Computed values

Calculations on the (010) surface of La6P5S (C2/m) (18.9 Å film) with optB88-vdW yield a work function of 2.89 eV.